Relaxed structures from a DFT study of interstitial Be at the B core of the 30° Shockley partial in BAs (F-43m)

They can include metastable forms and reference structures, such as a clean host or a free molecule. Learned potentials proposed many of the starting structures, and made any amorphous part.

The defect in the dipole's cell (As288B288Be, charge -2), relaxed in r2SCAN:
577
Lattice="18.0959 -16.6167 0.8433 17.1672 16.6167 -0.6945 0 0 13.5337" pbc="T T T"
As 10.552 7.944 -0.266
B 12.528 8.63 -0.17
B 24.257 8.651 -0.21
As 12.546 10.713 -0.153
B 14.575 3.101 -0.051
As 14.526 5.173 -0.111
As 20.396 5.179 -0.084
B 16.481 5.864 -0.088
B 22.334 5.881 -0.129
As 16.465 7.936 -0.105
As 22.318 7.944 -0.143
B 18.421 8.626 -0.099
As 18.431 10.698 -0.08
B 14.522 11.395 -0.091
B 20.383 11.39 -0.099
As 18.506 2.412 -0.009
B 20.439 3.11 -0.033
As 14.574 13.47 -0.028
As 20.419 13.462 -0.049
B 16.547 14.165 0.001
As 16.665 -0.354 0.097
As 22.47 -0.344 0.119
B 12.778 0.325 0.084
B 18.59 0.339 0.08
B 24.368 0.355 0.09
B 22.627 -2.418 0.245
As 10.866 -0.379 0.153
B 10.932 -2.459 0.25
As 24.7 -5.865 0.387
B 9.049 -5.266 0.393
As 9.033 -3.225 0.386
As 26.669 -3.035 0.437
As 7.092 -5.918 0.497
B 26.675 -5.142 0.481
B 5.199 -2.464 0.603
As 5.29 -0.368 0.731
B 28.695 -2.379 0.755
B 3.373 0.339 0.797
As 34.771 -0.358 0.964
B 32.865 0.352 1.006
As 3.558 2.422 0.996
As 28.838 -0.293 1.119
B 5.568 3.089 1.077
As 5.6 5.173 1.153
B 29.11 3.186 1.29
As 29.135 5.236 1.322
B 7.584 5.845 1.319
B 9.565 8.654 1.393
As 9.644 2.348 1.502
As 27.169 2.539 1.492
As 11.563 5.162 1.498
B 25.233 5.952 1.468
As 13.517 7.938 1.538
As 25.23 7.99 1.465
B 11.602 3.083 1.569
B 23.344 3.137 1.606
As 17.468 5.174 1.615
As 23.311 5.206 1.558
B 13.528 5.861 1.56
B 19.414 5.867 1.606
As 19.397 7.935 1.59
B 15.483 8.627 1.581
B 21.342 8.629 1.561
As 15.498 10.702 1.601
As 21.347 10.692 1.576
B 17.462 11.392 1.621
As 8.042 -0.542 1.722
As 15.572 2.409 1.668
As 21.419 2.422 1.667
B 17.515 3.103 1.668
As 17.51 13.466 1.677
B 19.468 14.163 1.67
As 15.798 -14.174 1.845
B 17.753 -13.475 1.838
As 13.746 -0.359 1.804
As 19.565 -0.351 1.793
As 25.364 -0.299 1.795
B 9.864 0.297 1.818
B 15.674 0.337 1.775
B 21.478 0.347 1.776
As 17.799 -11.404 1.903
B 19.761 -10.715 1.923
B 15.863 -7.945 1.946
As 15.844 -5.878 1.938
B 17.79 -5.188 1.928
As 11.902 -3.133 1.948
As 17.741 -3.118 1.883
B 13.831 -2.432 1.887
B 19.681 -2.425 1.885
B 13.912 -10.697 1.954
As 13.916 -8.634 1.976
As 19.777 -8.641 1.951
B 21.741 -7.955 1.995
As 21.731 -5.877 1.98
B 11.942 -5.201 1.988
B 23.693 -5.179 2.044
As 23.654 -3.1 1.979
B 25.607 -2.363 2.04
As 25.694 -8.671 2.141
B 10.019 -7.964 2.076
As 10.009 -5.913 2.08
B 8.07 -2.527 2.092
As 27.675 -5.864 2.211
B 6.12 -5.236 2.217
B 27.146 0.577 2.163
As 6.14 -3.182 2.254
B 29.662 -5.198 2.367
As 29.704 -3.116 2.431
B 31.711 -2.444 2.512
As 2.407 -0.359 2.481
B 0.488 0.345 2.526
B 6.346 0.305 2.455
As 31.908 -0.357 2.671
B 30.03 0.347 2.728
As 6.558 2.37 2.774
As 30.083 2.451 2.911
B 28.164 5.933 3.035
B 8.577 3.022 3.094
B 26.203 3.298 3.146
As 8.578 5.128 3.058
As 26.2 5.304 3.139
As 10.553 7.943 3.119
B 10.553 5.847 3.153
As 22.318 7.947 3.243
B 12.528 8.631 3.213
B 24.258 8.653 3.181
As 12.546 10.714 3.228
As 12.618 2.394 3.311
As 24.32 2.462 3.296
B 14.569 3.098 3.335
As 14.523 5.171 3.274
As 20.396 5.181 3.301
B 16.479 5.863 3.297
B 22.334 5.884 3.257
As 16.465 7.935 3.279
B 18.42 8.627 3.285
As 18.432 10.699 3.303
B 14.523 11.394 3.293
B 20.385 11.391 3.286
As 20.424 13.464 3.336
B 24.352 0.368 3.432
As 18.505 2.413 3.376
B 20.439 3.112 3.352
As 14.575 13.469 3.355
B 16.55 14.165 3.384
As 18.714 -14.181 3.512
B 20.689 -13.485 3.54
As 10.813 -0.378 3.538
As 16.66 -0.353 3.483
As 22.464 -0.338 3.485
B 12.744 0.323 3.483
B 18.587 0.341 3.469
B 14.852 -13.465 3.562
As 14.881 -11.396 3.622
As 20.738 -11.412 3.612
B 16.831 -10.708 3.605
As 16.841 -8.637 3.632
B 18.795 -7.949 3.638
As 18.78 -5.878 3.628
B 14.862 -5.188 3.628
As 14.814 -3.119 3.585
As 20.686 -3.116 3.599
B 10.916 -2.45 3.64
B 16.75 -2.425 3.561
B 22.633 -2.41 3.626
B 22.715 -10.733 3.677
As 10.998 -8.637 3.745
As 22.733 -8.648 3.701
B 12.94 -7.943 3.679
As 12.922 -5.881 3.672
B 20.734 -5.188 3.652
B 24.707 -7.958 3.799
As 24.71 -5.861 3.767
B 9.035 -5.228 3.792
As 9.004 -3.17 3.786
As 26.698 -3.036 3.805
As 7.09 -5.912 3.888
B 26.687 -5.142 3.855
B 5.204 -2.462 3.99
B 27.231 0.569 3.994
B 28.738 -2.397 4.115
As 5.322 -0.375 4.116
B 3.403 0.337 4.178
As 34.777 -0.357 4.353
As 29.003 -0.321 4.36
B 32.863 0.348 4.391
As 3.563 2.422 4.376
B 5.563 3.1 4.456
As 5.6 5.179 4.536
B 29.138 3.195 4.63
As 27.216 2.521 4.713
As 29.146 5.24 4.687
B 7.583 5.847 4.702
B 9.565 8.656 4.776
As 9.622 2.342 4.882
As 11.557 5.157 4.883
As 23.314 5.202 4.943
B 13.524 5.858 4.944
B 25.242 5.934 4.859
As 13.516 7.935 4.921
As 25.234 7.979 4.857
B 21.34 8.627 4.947
As 25.527 -0.279 5.039
B 11.589 3.076 4.954
B 23.347 3.135 4.989
As 17.467 5.174 5
B 19.413 5.867 4.991
As 19.395 7.935 4.975
B 15.481 8.625 4.965
As 15.498 10.699 4.984
As 21.343 10.69 4.963
B 17.462 11.391 5.004
As 15.571 2.408 5.052
As 21.424 2.423 5.052
B 17.515 3.103 5.053
As 17.51 13.464 5.059
B 19.468 14.163 5.052
As 15.799 -14.176 5.226
B 17.756 -13.476 5.221
As 13.745 -0.36 5.184
As 19.58 -0.35 5.177
B 9.789 0.293 5.204
B 15.672 0.337 5.158
B 21.502 0.349 5.157
As 17.8 -11.404 5.285
B 13.919 -10.693 5.33
B 19.763 -10.714 5.305
As 19.78 -8.639 5.333
B 15.865 -7.943 5.327
As 15.847 -5.877 5.319
B 17.792 -5.186 5.31
As 11.899 -3.132 5.329
As 17.744 -3.116 5.264
B 13.829 -2.432 5.271
B 19.687 -2.423 5.267
As 13.92 -8.632 5.355
B 21.746 -7.951 5.377
As 21.739 -5.871 5.361
B 11.941 -5.201 5.372
B 23.705 -5.169 5.423
As 23.678 -3.083 5.354
B 25.646 -2.347 5.396
As 25.694 -8.669 5.525
B 10.02 -7.966 5.458
As 10.008 -5.915 5.46
B 8.05 -2.524 5.526
As 27.675 -5.86 5.594
B 6.116 -5.238 5.606
As 6.129 -3.186 5.647
B 29.662 -5.2 5.75
As 29.707 -3.121 5.814
B 6.263 0.322 5.837
B 31.705 -2.441 5.895
As 8.074 -0.535 5.921
As 2.416 -0.359 5.858
B 0.505 0.346 5.902
As 31.859 -0.349 6.054
B 29.942 0.374 6.084
As 6.534 2.379 6.157
As 30.055 2.459 6.284
As 8.573 5.126 6.444
B 28.176 5.91 6.408
B 8.566 3.017 6.479
B 26.259 3.147 6.49
As 26.235 5.218 6.503
B 10.549 5.846 6.538
As 10.551 7.944 6.503
B 22.337 5.877 6.642
As 22.318 7.941 6.627
B 12.527 8.628 6.595
B 24.257 8.648 6.563
As 12.546 10.709 6.609
As 12.619 2.391 6.692
As 24.346 2.444 6.666
B 14.569 3.099 6.718
B 20.445 3.109 6.736
As 14.522 5.171 6.657
As 20.398 5.178 6.684
B 16.478 5.863 6.681
As 16.463 7.936 6.664
B 18.418 8.626 6.67
As 18.427 10.698 6.689
B 14.522 11.393 6.674
B 20.379 11.389 6.672
As 14.576 13.469 6.735
As 20.413 13.462 6.724
As 22.547 -0.338 6.837
B 18.595 0.339 6.847
B 24.492 0.381 6.757
As 18.51 2.412 6.759
B 16.548 14.165 6.763
As 18.718 -14.179 6.894
B 14.839 -13.469 6.941
B 20.69 -13.483 6.921
B 16.754 -2.426 6.942
As 10.84 -0.378 6.926
As 16.668 -0.354 6.861
B 12.767 0.321 6.869
As 14.877 -11.398 7.003
As 20.739 -11.409 6.994
B 16.83 -10.709 6.986
As 16.841 -8.637 7.013
B 18.797 -7.948 7.02
As 18.784 -5.875 7.009
B 14.864 -5.191 7.01
B 20.74 -5.185 7.033
As 14.819 -3.122 6.965
As 20.697 -3.111 6.978
B 10.919 -2.458 7.028
B 22.651 -2.409 7.001
B 22.715 -10.728 7.059
As 11 -8.655 7.122
As 22.733 -8.645 7.084
B 12.942 -7.952 7.06
As 12.924 -5.888 7.051
B 24.707 -7.955 7.182
As 24.71 -5.856 7.15
B 9.045 -5.264 7.185
B 26.685 -5.134 7.239
As 9.018 -3.222 7.177
As 26.694 -3.022 7.189
As 7.089 -5.921 7.272
B 5.191 -2.464 7.377
B 28.729 -2.398 7.495
As 5.266 -0.367 7.504
B 3.363 0.341 7.583
As 34.781 -0.356 7.717
As 28.971 -0.321 7.745
B 32.877 0.353 7.748
As 3.55 2.427 7.766
B 5.553 3.107 7.841
As 5.594 5.184 7.922
B 29.13 3.184 8.032
As 29.145 5.235 8.077
B 7.581 5.849 8.086
As 27.195 2.546 8.199
B 25.254 5.907 8.219
As 25.241 7.958 8.222
B 9.562 8.66 8.16
As 9.626 2.341 8.269
B 11.594 3.073 8.337
As 11.557 5.157 8.266
As 23.324 5.187 8.322
B 13.523 5.859 8.328
As 13.513 7.938 8.306
B 15.479 8.626 8.35
B 21.34 8.621 8.33
As 21.34 10.684 8.346
As 15.576 2.408 8.432
As 21.44 2.417 8.431
B 17.519 3.103 8.435
B 23.371 3.117 8.376
As 17.469 5.173 8.382
B 19.415 5.864 8.374
As 19.395 7.932 8.358
As 15.493 10.702 8.37
B 17.455 11.392 8.389
As 17.498 13.467 8.446
B 19.453 14.163 8.439
As 19.602 -0.352 8.544
As 25.419 -0.304 8.524
B 15.688 0.336 8.538
B 21.536 0.345 8.52
B 27.286 0.54 8.504
As 15.797 -14.173 8.604
B 17.753 -13.474 8.601
As 17.749 -3.116 8.645
B 19.694 -2.424 8.646
As 13.768 -0.363 8.562
B 9.829 0.291 8.622
As 17.799 -11.402 8.667
B 13.918 -10.697 8.716
B 19.762 -10.713 8.687
As 13.92 -8.635 8.739
As 19.778 -8.639 8.716
B 15.866 -7.945 8.71
As 15.848 -5.878 8.701
As 21.736 -5.873 8.745
B 17.795 -5.187 8.692
As 11.912 -3.143 8.708
As 23.667 -3.092 8.741
B 13.839 -2.436 8.652
B 10.029 -7.991 8.836
B 21.744 -7.952 8.761
As 10.022 -5.949 8.839
B 11.948 -5.212 8.753
B 23.7 -5.174 8.808
B 25.625 -2.363 8.793
As 25.692 -8.667 8.909
B 8.056 -2.577 8.913
As 27.671 -5.854 8.979
B 6.114 -5.251 8.988
As 6.12 -3.199 9.031
B 29.663 -5.205 9.13
As 29.709 -3.131 9.189
As 8.056 -0.568 9.213
B 6.242 0.323 9.215
B 31.711 -2.442 9.276
As 2.374 -0.358 9.254
B 0.459 0.347 9.298
As 31.928 -0.353 9.42
B 30.052 0.356 9.43
As 6.533 2.384 9.54
As 30.072 2.459 9.679
As 8.573 5.129 9.827
B 28.173 5.916 9.798
B 8.572 3.022 9.862
B 26.233 3.237 9.921
As 26.215 5.264 9.903
B 10.55 5.848 9.92
As 10.55 7.947 9.886
B 24.264 8.626 9.941
As 14.525 5.173 10.039
B 22.342 5.871 10.022
As 16.463 7.935 10.046
As 22.321 7.934 10.008
B 12.524 8.634 9.982
As 12.54 10.719 10
B 27.386 0.443 10.109
As 12.629 2.395 10.072
As 18.514 2.41 10.139
As 24.347 2.436 10.079
B 14.576 3.101 10.099
B 20.449 3.105 10.116
As 20.401 5.174 10.065
B 16.48 5.864 10.063
B 18.418 8.625 10.052
As 18.426 10.697 10.071
B 14.517 11.398 10.063
B 20.378 11.386 10.053
As 14.563 13.474 10.129
As 20.407 13.459 10.105
As 16.68 -0.354 10.242
As 22.499 -0.34 10.248
B 12.799 0.325 10.239
B 18.61 0.339 10.225
B 24.419 0.352 10.228
B 16.537 14.166 10.156
As 18.702 -14.179 10.281
B 14.846 -13.465 10.327
B 20.679 -13.481 10.309
As 14.824 -3.123 10.348
B 16.76 -2.426 10.324
As 10.897 -0.384 10.307
As 14.88 -11.394 10.389
As 20.732 -11.409 10.38
B 16.831 -10.708 10.371
B 22.71 -10.73 10.446
As 16.841 -8.637 10.398
B 12.945 -7.951 10.444
B 18.795 -7.949 10.404
As 12.928 -5.889 10.436
As 18.78 -5.877 10.393
B 14.868 -5.191 10.393
B 20.735 -5.189 10.417
As 20.69 -3.116 10.363
B 10.937 -2.471 10.406
B 22.638 -2.414 10.391
As 11.004 -8.655 10.509
As 22.73 -8.646 10.47
As 24.704 -5.859 10.537
As 9.044 -3.275 10.546
B 24.704 -7.957 10.566
As 7.094 -5.938 10.649
B 9.056 -5.302 10.552
B 26.678 -5.129 10.625
As 26.675 -3.014 10.586
B 5.182 -2.466 10.755
B 28.746 -2.432 10.88
As 5.234 -0.364 10.88
B 3.342 0.348 10.96
As 29.119 -0.406 11.087
As 34.746 -0.355 11.134
As 3.548 2.429 11.15
B 32.824 0.351 11.177
B 5.558 3.1 11.231
As 5.595 5.18 11.307
B 29.143 3.223 11.422
As 29.155 5.257 11.464
B 7.581 5.847 11.471
B 9.561 8.659 11.544
As 9.646 2.352 11.65
As 27.217 2.612 11.592
As 11.563 5.163 11.647
B 25.247 5.915 11.626
As 25.238 7.963 11.621
B 11.607 3.084 11.717
As 23.317 5.192 11.711
B 13.528 5.861 11.709
As 13.516 7.939 11.688
As 19.396 7.933 11.739
B 15.481 8.626 11.732
B 21.342 8.624 11.709
As 21.344 10.687 11.726
Be 27.208 0.517 11.789
As 15.578 2.409 11.815
As 21.428 2.418 11.819
B 17.52 3.103 11.816
B 23.353 3.124 11.762
As 17.47 5.173 11.764
B 19.416 5.865 11.754
As 15.496 10.701 11.752
B 17.458 11.391 11.772
As 17.502 13.464 11.828
B 19.458 14.162 11.821
As 13.771 -0.362 11.948
As 19.585 -0.352 11.94
B 15.692 0.337 11.92
B 21.507 0.345 11.924
As 15.783 -14.174 12
B 17.745 -13.477 11.992
As 17.746 -3.116 12.031
B 13.843 -2.436 12.034
B 19.688 -2.424 12.033
As 8.073 -0.57 11.963
As 25.356 -0.351 12.003
B 9.895 0.302 11.973
As 17.794 -11.405 12.054
B 13.925 -10.683 12.101
B 19.757 -10.717 12.074
As 13.924 -8.627 12.125
As 19.773 -8.644 12.101
B 21.737 -7.959 12.146
B 15.868 -7.94 12.095
As 15.849 -5.875 12.087
As 21.726 -5.884 12.131
B 11.949 -5.213 12.137
B 17.794 -5.186 12.077
As 11.916 -3.144 12.095
As 23.645 -3.118 12.13
B 10.028 -7.991 12.225
As 10.022 -5.948 12.227
B 23.683 -5.191 12.194
B 8.075 -2.58 12.241
B 25.589 -2.394 12.202
As 25.691 -8.669 12.293
As 27.667 -5.855 12.365
B 6.118 -5.245 12.363
As 6.13 -3.191 12.403
B 29.653 -5.196 12.529
As 29.692 -3.113 12.604
As 2.386 -0.36 12.635
B 6.31 0.305 12.569
B 31.689 -2.436 12.675
B 0.479 0.347 12.678
As 31.815 -0.344 12.865
B 29.86 0.393 12.935
As 6.557 2.37 12.92
As 30.039 2.473 13.075
B 8.583 3.018 13.246
As 8.578 5.127 13.208
B 28.168 5.916 13.191
B 26.23 3.202 13.332
As 26.214 5.251 13.31
B 10.554 5.847 13.303
As 12.627 2.397 13.457
As 24.325 2.438 13.456
As 18.71 -14.179 13.664
B 14.832 -13.471 13.721
B 20.684 -13.481 13.694
As 14.819 -3.121 13.736
B 16.754 -2.426 13.711
As 14.873 -11.397 13.776
As 20.734 -11.41 13.764
B 16.827 -10.71 13.757
B 22.712 -10.733 13.83
As 16.838 -8.639 13.783
B 18.793 -7.951 13.789
B 12.941 -7.95 13.831
As 12.924 -5.887 13.824
As 18.777 -5.879 13.779
B 14.864 -5.19 13.779
B 20.73 -5.192 13.803
As 20.682 -3.119 13.751
As 10.998 -8.65 13.901
As 22.729 -8.65 13.853
B 24.703 -7.96 13.951
